{"compound": "tetragonal ScBiCu2Se4", "space_group": "#121", "method": "vdW-DF3-opt2", "volume [Å^3/atom]": 25.8}
{"compound": "fcc Ar", "space_group": "Fm-3m", "method": "HSE06+D3", "elastic stiffness coefficient c44 [GPa]": 1.53, "Poisson's ratio (Voigt–Reuss–Hill average)": 0.117, "experiment": "C44 = 2.25 GPa (fcc, 10 K), Poisson's ratio = 0.27 (solid, 60 K, sonic)"}
{"compound": "tetragonal AuPd2V", "space_group": "#123", "method": "LDA", "remark": "doubtful: it includes the strain energy of another functional's geometry", "heat of formation [eV atom⁻¹]": -0.20}
{"compound": "tetragonal Pt3Fe2Mn5", "space_group": "#123", "method": "PET-OMat-S (machine-learned potential)", "remark": "doubtful: it relaxed to a cell whose proportions differ from the given one's by over 8%", "polycrystalline shear modulus in the Voigt-Reuss-Hill approximation [GPa]": 52.42, "Hill-averaged Young's modulus [GPa]": 137.2, "elastic stiffness coefficient c11 [GPa]": 150.4, "elastic stiffness coefficient c12 [GPa]": 88.75, "elastic stiffness coefficient c13 [GPa]": 112.8, "elastic stiffness coefficient c33 [GPa]": 152.8}
{"compound": "GaB4AsSb4", "space_group": "Cm", "method": "r2SCAN", "remark": "doubtful: the gap is so narrow that the bands may be crossed or inverted", "calculated Eg (direct) [eV]": 0.336}
{"compound": "CaCu4SbAs", "space_group": "Cmmm", "system": "at 3 GPa", "method": "r2SCAN", "calculated VBM–CBM gap [eV]": 0.00}
{"compound": "monoclinic InBa2AsP", "space_group": "#11", "system": "pressure: 0.5 GPa", "method": "r2SCAN", "density of electronic states g(E) within roughly 0.2 eV on either side of the Fermi level [states/eV per atom]": 0.407}
{"compound": "tetragonal Cd3Pt", "space_group": "#139", "method": "r2SCAN+SOC", "heat of formation [eV atom⁻¹]": -0.23}
{"compound": "tetragonal CrRaS2", "space_group": "#129", "system": "(001) in-plane biaxial strain of +4.5%", "method": "r2SCAN", "volume [Å^3/atom]": 27.4}
{"compound": "cubic ThCs2Br6", "space_group": "#225", "method": "HSE06", "calculated Eg (direct) [eV]": 5.478}
{"compound": "cubic Ru7Rh", "space_group": "#225", "method": "WC", "density of electronic states g(E) within roughly 0.2 eV on either side of the Fermi level [states/eV per atom]": 1.004}
{"compound": "GeSiO4", "space_group": "Cmmm", "method": "RPA@r2SCAN", "heat of formation [eV atom⁻¹]": -2.39}
{"compound": "orthorhombic PbSiGe2", "space_group": "#25", "system": "(001) in-plane biaxial strain of -0.75%", "method": "LAK", "calculated VBM–CBM gap [eV]": 0.00}
{"compound": "orthorhombic Sn2CdS3", "space_group": "#63", "method": "r2SCAN", "remark": "doubtful: it includes the strain energy of another functional's geometry", "heat of formation [eV atom⁻¹]": -0.50}
{"compound": "tetragonal Zn2CoMn", "space_group": "#139", "system": "pressure: 3 GPa", "method": "r2SCAN", "elastic stiffness coefficient c33 [GPa]": 200.1, "elastic stiffness coefficient c44 [GPa]": 101.1, "largest on-site spin moment [μB]": 3.645}
{"compound": "ZrTeSe4", "space_group": "C2/m", "system": "+3% biaxial strain in the (100) plane", "method": "HSE06+D3", "volume [Å^3/atom]": 28.2}
{"compound": "K4TlInCl6", "space_group": "C2/m", "system": "+1.5% biaxial strain in the (010) plane", "method": "HSE06", "lattice parameter a [Å]": 7.939, "b [Å]": 13.43, "c lattice constant [Å]": 7.939, "ρ [g/cm^3]": 2.863, "average nearest-neighbor distance [Å]": 3.186, "d_min(Cl–first shell) [Å]": 3.169}
{"compound": "cubic InCaBr6", "space_group": "#225", "method": "PBEsol", "bulk modulus B [GPa]": 23}
{"compound": "cubic LiPt2Mn", "space_group": "#225", "method": "r2SCAN", "remark": "not the ground state", "volume [Å^3/atom]": 14.1}
{"compound": "LiNbO3-type MgTiO3", "space_group": "R3c", "system": "+2% biaxial strain in the (0001) plane", "method": "PET-MAD-S 1.6 (machine-learned potential)", "strain-induced change in total energy [meV per atom]": 9.382, "⟨σ∥⟩ (tension positive) [GPa]": 7.142}
{"compound": "rhombohedral SnAg2Cl6", "space_group": "#148", "method": "HSE06+D3(BJ)", "calculated VBM–CBM gap [eV]": 3.27}
{"compound": "hexagonal AlInZn4O7", "space_group": "#194", "method": "r2SCAN", "lattice parameter a [Å]": 3.250, "c lattice constant [Å]": 32.82, "ρ [g/cm^3]": 5.699, "average nearest-neighbor distance [Å]": 1.955, "d_min(Zn–first shell) [Å]": 1.961, "maximum first-shell bond length around zinc [Å]": 1.986, "experiment": "a = 3.277, c = 32.72 Å ((1,4)-type)"}
{"compound": "C52H46Se4", "space_group": "P-1", "method": "HSE06+D3", "volume [Å^3/atom]": 11.4}
{"compound": "monoclinic AgLuCa2Te4", "space_group": "#10", "method": "PET-MAD-S 1.6 (machine-learned potential)", "polycrystalline shear modulus in the Voigt-Reuss-Hill approximation [GPa]": 21.68, "Hill-averaged Young's modulus [GPa]": 56.39, "Poisson's ratio (Voigt–Reuss–Hill average)": 0.301, "longitudinal sound speed in the polycrystalline material [km s⁻¹]": 3.552, "aggregate shear-wave velocity VS [km s⁻¹]": 1.897, "θD from elastic constants [K]": 202.8}
{"compound": "monoclinic C16F8I2", "space_group": "#14", "system": "pressure: 6 GPa", "method": "DD-r2SCANH", "calculated Eg (direct) [eV]": 3.392}
{"compound": "Ru2Al3", "space_group": "I4/mmm", "method": "PBEsol", "density of electronic states g(E) within roughly 0.2 eV on either side of the Fermi level [states/eV per atom]": 0.265}
{"compound": "tetragonal Cu7Ir", "space_group": "#123", "system": "[100]–[001] shear strain: +3.6%", "method": "PET-OMat-S (machine-learned potential)", "strain-induced change in total energy [meV per atom]": 4.433, "shear stress τ [GPa]": 3.239}
{"compound": "cubic Ag3Mn", "space_group": "#221", "method": "revTPSS", "remark": "not the ground state", "heat of formation [eV atom⁻¹]": 0.17}
{"compound": "monoclinic ordered In2.5Ga0.5NAs2", "space_group": "#8", "method": "GAM", "volume [Å^3/atom]": 24.9}
{"compound": "Co6AgAl2", "space_group": "Fmmm", "method": "r2SCAN", "density of electronic states g(E) within roughly 0.2 eV on either side of the Fermi level [states/eV per atom]": 0.565, "spin polarization near EF [%]": -40.78, "largest on-site spin moment [μB]": 1.733}
{"compound": "orthorhombic FeRuIrMgC", "space_group": "#47", "method": "HSE06", "remark": "not the ground state", "lowest optical-branch frequency at the BZ center (negative for an imaginary mode) [cm⁻¹]": 134.5}
{"compound": "CrMoAs2", "space_group": "Pmc21", "system": "at 4 GPa", "method": "PBEsol", "density of electronic states g(E) within roughly 0.2 eV on either side of the Fermi level [states/eV per atom]": 0.808}